DFT results

Compound, Symmetry, Case, Functional, Result
intermetallic Cu6InAl, P-6m2, -, GGA-PBEsol, B0 141 GPa
Ru2O3 (ruthenium oxide), Immm, -, PBEsol+DMFT, largest paramagnetic-state d-shell local moment at long times 0.381 μB; max. d-shell μ_inst 1.384 μB; effective mass enhancement 1.510
Rh3Zn2Sb (rhodium zinc antimonide), P-3m1, -, HSE, lowest ω_opt(Γ) (< 0 if imaginary) 115.3 cm⁻¹
Rb3TeF, Pm-3m, "+3% biaxial strain in the (001) plane, other dimensions held", LDA, ΔE vs. the undeformed cell 9.442 meV/atom; mean in-plane normal stress in the tension-positive convention 1.579 GPa